According to HSEsol, BaSrZnSeO<sub>6</sub> [F-43m] (remark: doubtful: the cell and its end members may not have kept one structure) has an energy of mixing from Ba2ZnSeO6 and Sr2ZnSeO6 in the Fm-3m structure of 9.255 meV/atom.